Calculated properties

According to r2SCAN, an O atom (bonded to 2 Ga and 1 Zn; 3.56 Å from the defect) at an O vacancy with one H 3.8 Å away (charge -1; as H on metal; the missing O was bonded to 2 Ga and 1 Zn; the metals nearest to the vacant site are Zn at 1.7 Å, Ga at 1.8 Å, Zn at 2.1 Å, Zn at 2.4 Å and Zn at 2.8 Å) in amorphous Ga-Zn oxide (Ga:Zn = 1:2) (remark: not checked against measurements; a learned potential made the glass; metals trap two of the electrons, and in HSE06 such forms are almost never as stable as charge +1; without the cell's charged background, about 0.2 eV higher per unit of positive charge; with the core hole its sign may differ) has an O 1s binding energy shift without final-state effects, relative to the O average in the defect-free film of -0.17 eV and an initial-state ΔBE(O 1s) vs. the same atom without the defect of -0.26 eV.

According to HSE06, P on O's site in MgZnO2 (Pmc21) (an ordered alloy, on the 2a site with 2 Mg + 2 Zn neighbours at a mean 1.98 Å) (remark: a charge may not be stable; an unsure finite-size correction; the host's gap may be too narrow; not checked against measurements) has a (+5/+7) thermodynamic transition level above the valence band edge of 0.14 eV and a (+5/+7) thermodynamic transition level below the conduction band edge of 3.72 eV.

According to r2SCAN, an extra Sc atom in organosilicate glass (SiCOH) with two methyl groups to three Si (charge +1, Fermi level at mid-gap, mean over cells' lowest sites) (remark: not checked against measurements; the glass is a bond-switching model) has an E_sol vs. bulk Sc of -0.35 eV and a solution energy (atomic Sc reference) of -4.36 eV.

At the PBEsol + Landauer transport level, Ta at the Σ11 (332)[1-10] symmetric tilt grain boundary in fcc Cu (substituting for Cu, 0.83 solute atoms per nm²) (remark: the same calculation in r2SCAN missed its lab check on pure metals' clean boundaries; may not be converged) shows an excess specific resistance relative to the clean boundary of 0.151 fΩ m², a specific resistance (resistance × area) of 0.333 fΩ m², an average reflection probability R of 27.2 % and a Landauer conductance per unit area of 0.8168 ×10¹⁵ S/m².

According to r²SCAN+rVV10//rev-vdW-DF2, the reaction C6H6* → cyclo[CCHCHCHCHCH]* + H* on Si-terminated Mo3Si(110) precovered with 17.7 Si per nm² (simulation cell of 1.35 nm² in the surface plane) (remark: the same calculation in rev-vdW-DF2 missed its lab check on clean surfaces' barriers; the surface itself rearranges; the layer rearranges into a lower form than its reference; the search may have missed a lower arrangement of the layer) has a reverse barrier height, E_b,rev, from products at infinite separation on the surface of 1.35 eV.

According to rev-vdW-DF2, the reaction SiH3N(CH3)2* → SiH2N(CH3)2* + H* on Si-terminated C54-TiSi2(111) precovered with 3.9 (Cp) per nm² (simulation cell of 1.82 nm² in the surface plane) (remark: this method missed its lab check on clean surfaces' barriers; the layer has a lower arrangement that the search missed; getting through the layer probably has a higher barrier; it binds differently on the clean surface; the clean surface's cell may differ in width) has an E_TS(covered) − E_TS(clean), both relative to the gas phase of 1.20 eV.

At the HSE06 level, a pair made of a missing O atom and a Si-for-Y substitution in cubic Y2O3 (Ia-3, #206) (charge +2, spin 1/2, on the Y site with 6 O at a mean 2.28 Å, about C1 symmetry, nucleus: O with 1 Si at 1.68 Å and 3 Y at 2.46 to 2.76 Å, 2.46 Å from the atom with the most spin) shows a p-orbital spin population in the atom's PAW sphere of 0.009 electrons.

According to r2SCAN, the Ni-Al compound NiAl3 (Pnma, #62) (cementite structure with lattice parameters c < a < b, uniaxial tensile stress in the [010] direction, transverse stresses relaxed) has a transverse strain perpendicular to the loading direction and to [100] at 1% tensile strain of -0.2 %, a transverse strain perpendicular to the loading direction and to [100] at 2.5% tensile strain of -0.4 %, a transverse strain perpendicular to the loading direction and to [100] at 5% tensile strain of -0.5 %, a transverse strain perpendicular to the loading direction and to [100] at 7.5% tensile strain of -0.2 % and a transverse strain perpendicular to the loading direction and to [100] at 10% tensile strain of 0.3 %.

According to optB88-vdW//rev-vdW-DF2, the bond-breaking step CH3CH2I* → C2H5* + iodine adatom on molybdenum (110) with a preadsorbed CH2CHCHCH2 density of 1.8 nm⁻² (simulation cell of 1.12 nm² in the surface plane) (remark: not checked against measurements; the layer has a lower arrangement that the search missed) has a reaction energy for separately adsorbed reactants and products of -1.99 eV.

At the harmonic transition-state theory on optB88-vdW//rev-vdW-DF2 level, SiH3CH3(ads) → SiH2CH3(ads) + H(ads) on iPr-dad-precovered (0.6 nm⁻²) Co/Si-terminated CoSi(100) (1.56 nm² cell, iPr-dad: 1,4-diisopropyl-1,4-diazabutadiene) (remark: the same calculation in rev-vdW-DF2 missed its lab check on clean surfaces' barriers; an adsorbed state may be short-lived; it may split as it lands) shows a lg(k_fwd/s⁻¹) at 200 °C of 11.0, a lg(k_fwd/s⁻¹) at 300 °C of 11.4 and a lg(k_fwd/s⁻¹) at 400 °C of 11.7.

According to DD-r²SCAN, a pair made of a Ca-for-La substitution and a Ca-for-La substitution in rhombohedral LaAlO3 (R-3c, #167) (lowest-energy configuration for each charge state) (remark: not checked against measurements) has a (0/+1) thermodynamic transition level above the valence band edge of 0.36 eV.

At the r²SCAN+rVV10 level, the band of the bend of OH bonded to Hf and O (mixed with the torsion of OH bonded to Si; bend of OH bonded to Hf and Si; the lower in wavenumber of 2 such; 2 modes per cell) at the reacting site after the step O-HfCl3* + H2O2 → O-HfCl2(OOH)* + HCl (earlier: HfCl4 binds at O-H and loses Cl as HCl) on α-cristobalite SiO2(101) with 4.9 single silanols per nm² (1.6 nm² cell) (remark: the product may have lower forms; less sure, as it couples to atoms that were held) shows a proportion of the band due to the named motion of 46 %.

At the r²SCAN+rVV10 level, an O atom (bonded to 2 O) of intact adsorbed O3 on fluorinated monoclinic HfO2(-111) surface (18.3 F/nm²) (surface coverage 0.76 nm⁻²) (remark: the surface is metastable, as it has a lower form) shows a minimum O–O bond length of 1.24 Å, a d_max(O–O) of 1.27 Å and a z − z(top heavy atom of the adsorbate-free surface) of 1.2 Å.

According to PBEsol on r²SCAN geometries, the recoil ejection of WF from the surface of initially clean W(110) surface with F at a coverage of 1.2 × 10¹⁴ cm⁻² (kick along the outward normal to the group WF as a whole with ligands that it shared with its neighbours, which has 10 W-W and 1 F-W bonds to the surface and whose W lies 1.62 Å below the highest atom, 0.85 nm² cell at 0 K) (remark: the same calculation in r2SCAN missed its lab check on differences between elements' cohesive energies) has a rigid separation energy of neutral WF from the surface (no atoms relaxed) of 11.39 eV.

At the DD-RSH-CAM level, interstitial Pt in rock-salt PbSe (Fm-3m) shows a d_NN(Pt–Se) at q = 0 of 2.40 Å.

At the binary-encounter-Bethe (BEB) theory on G0W0 levels//ωB97X-D3(BJ) level, gaseous AlBr3(NCMe) (name: (acetonitrile)tribromoaluminium) (remark: this method missed its lab check) shows a maximum total electron-impact ionization cross section of 22.5 Å².

At the HSE06-D3(BJ)//r²SCAN+rVV10 level, the ligand transfer F* + Al(CH3)3 → CH3* + AlF(CH3)2, which hands CH3 to a top Al atom (originally bonded to 3 O and 3 F; already with 2 CH3 in place of as many F) on surface-fluorinated α-Al2O3(0001), 15.3 F nm⁻² (lateral cell area of 1.37 nm²) (remark: not checked against measurements; a surface atom is also pulled from its site; other bonds change too) shows an overall reaction energy, separated reactants to separated products of 1.61 eV, an E(adsorbed products) − E(separated reactants) of 0.46 eV and a desorption energy of the product molecule of 1.15 eV.

At the r²SCAN on HSE06 geometries level, a pair made of a Hf-for-Zr substitution and a F-for-O substitution in monoclinic ZrO2 (P21/c, #14) (charge 0, spin 1/2, on the O site with 3 Zr at a mean 2.09 Å, about C1 symmetry, nucleus: Zr with 6 O at 2.12 to 2.26 Å and 1 F at 2.23 Å, with the most spin) shows a site spin magnetisation (Voronoi-cell integration) of 0.341 electrons.

According to r²SCAN with half a core hole, an O atom (neighbours Ga at 1.89 Å (which has 4 O), In at 2.19 Å (5 O), In at 2.20 Å (5 O), In at 2.51 Å (6 O)) in non-crystalline In–Ga–Zn oxide with [In]:[Ga]:[Zn] = 10:1:1 (pristine structure from quench run 5, 1 eV line broadening, absolute energy scale set by the measured peak of ZnO) (remark: such values missed their lab check; a learned potential made the glass) has an onset energy of the oxygen K-edge NEXAFS spectrum at the 0.25 Mb level of 531.53 eV, an O K-edge XAS centroid (528–548 eV) of 538.46 eV, an O K-edge NEXAFS peak position (1st of 3) of 533.2 eV, a hν at the 2nd of 3 O K-edge absorption maxima of 537.2 eV and an energy of the 3rd of 3 peaks in the O K-edge XAS spectrum of 538.8 eV.

According to LDA, ZnO with 25% cation-site Ca doping in the layered-hexagonal (h-BN-type) phase, layers held planar (epitaxial constraint: wurtzite-phase (0001), biaxial strain -3%, single quasirandom configuration, Zn36Ca12O48) (remark: not checked against measurements) has a lattice parameter a of 3.224 Å and a c-axis lattice constant of 5.505 Å.

At the r²SCAN ΔSCF level, a vacancy of O next to interstitial H in ZrSiO4 (I41/amd) (charge -3, atom: Si with 3 O at 1.74 to 1.77 Å and 1 H at 1.76 Å, 1.3 Å from the defect) (remark: such values missed their lab check; the frozen core may make Si's shifts 10 to 20% too large) shows a Si 2p binding energy shift with respect to the pristine bulk of -2.92 eV, an initial-state term of ΔE_B(Si 2p) (defective minus perfect crystal) of -2.03 eV and a core-hole screening component of the silicon 2p XPS chemical shift vs. the defect-free crystal of -0.89 eV.

According to rev-vdW-DF2, the reaction Ru(EtCp)2* + O* → Ru(EtCp)* + cyclo[C(CH2CH3)CHCH(O)CHCH]* on Ru(10-11) (remark: this method missed its lab check; only an estimate, as no saddle converged) has an activation barrier from reactants adsorbed at infinite separation of 1.69 eV.

According to PBEsol, a Zn interstitial defect in bromellite (BeO) (in the lowest-energy configuration along its migration path) (remark: not checked against measurements) has a lowest eigenvalue of the elastic dipole tensor in charge state +2, with the Fermi level at the VBM (positive for lattice expansion) of 16.1 eV, a second-largest principal value of the elastic dipole tensor P_ij at q = +2 with the Fermi level at the valence band edge (positive sign for expansion) of 18.0 eV and a largest elastic dipole eigenvalue at charge +2, Fermi energy at the valence-band maximum (positive if the lattice expands) of 31.2 eV.

At the r2SCAN level, a pair made of a P-for-N substitution and a Fe-for-Ga substitution in wurtzite GaN (P63mc, #186) (charge -1, Cs symmetry, local vibrational mode: the highest of 3, mainly a stretch of Ga-P, in a phonon gap) shows a mode kinetic energy fraction on the defect P of 0.72, a fraction of the mode's kinetic energy on a Ga atom 2.20 Å from the defect's P atom of 0.19, a fraction of the mode's kinetic energy on a Fe atom 2.21 Å from the defect's P atom of 0.03 and an angle of the mode eigenvector to the crystallographic c axis at the defect's phosphorus atom of 64 °.

At the r²SCAN+rVV10 on rescaled rev-vdW-DF2 geometries level, a single Zr impurity on a subsurface Ni site 3.4 Å deep in ferromagnetic Ni(100) (remark: the same calculation in rev-vdW-DF2 missed its lab check on pure metals) shows a substitution energy of Zr for Ni relative to solid Zr and ferromagnetic bulk Ni of -0.46 eV and an E_seg (vs. equivalent site 5.2 Å deep, negative when this site is preferred) of 0.04 eV.

At the PBEsol level, Sn-doped polar orthorhombic HfO2 (Pca2₁) with Sn on 6.25% of cation sites ((001) film, in-plane biaxial strain 0%, a single quasi-random Hf30Sn2O64 configuration) (remark: not checked against measurements) shows a lattice parameter a of 5.234 Å, a unit-cell dimension along the b axis of 5.017 Å and a c-axis lattice constant of 5.046 Å.

At the harmonic transition-state theory on rev-vdW-DF2 level, iodine transfer from ScI2* to the Sc/Si-terminated ScSi(010) surface (c < a < b axis convention) to give ScI* and I* (remark: this method missed its lab check on barriers) shows a lg(k_fwd/s⁻¹) at 200 °C of 2.4, a lg(k_fwd/s⁻¹) at 300 °C of 4.1, a lg(k_fwd/s⁻¹) at 400 °C of 5.3 and a log10(k_rev/s⁻¹) at 300 °C, per site at unit coverages of 9.4.

According to PBEsol ΔSCF on r²SCAN geometries, a pair made of a S-for-N substitution and a C-for-N substitution in cubic BN (charge 0, atom: C with 4 B at 1.54 to 1.56 Å, part of the defect) (remark: such values missed their lab check) has a C 1s core-level binding energy shift relative to substitutional C on the N site in charge state -1 of 0.91 eV.

At the r2SCAN level, B diffusion along the coherent interface of W(001) with TiN(001) (1:1 coincidence cell, rotation angle 0°, TiN strained by 5.9% and 5.9%) (remark: this method missed its lab check; an idealized interface) shows an excess energy of B on a substitutional site over the most favorable B configuration there of 1.97 eV and an energy difference between interstitial B and the most stable state of B there of 0.00 eV.

At the RPBE level, a single Sb adatom at a close-packed step of Ag(100) (remark: the same calculation in r2SCAN+rVV10 missed its lab check on barriers) shows an activation energy for adatom hopping on the upper terrace of 0.737 eV, a diffusion barrier for hopping along the lower step edge of 0.346 eV, an activation energy for hopping down over the step edge, starting at the upper edge of 1.046 eV, an E_ES (hopping), descent saddle relative to terrace saddle of 0.300 eV, a push-out barrier for step descent, from the upper edge of 0.482 eV and a step-edge (Ehrlich–Schwoebel) barrier for interlayer exchange, descent saddle minus terrace saddle of -0.264 eV.

At the RPBE//rev-vdW-DF2 level, the reaction Hf(N(CH3)2)4(NH2)* → Hf(HN(CH3)2)(N(CH3)2)3(NH)* on Hf/N-terminated HfN(100) (remark: this method puts whole depositions too far uphill) shows a reaction energy for separately adsorbed reactants and products of 0.08 eV.

According to r²SCAN+rVV10, the reaction Si2H6(g) → SiH3* + SiH3* (dissociative adsorption) at the two atoms of one dimer (bare As and bare As) on clean c(4×4)β-reconstructed AlAs(001) surface (centre dimer within its dimer block, A = 1.28 nm²) has a change in the slab's outward dipole per supercell on going from the initial surface to the saddle point of 0.00 e Å.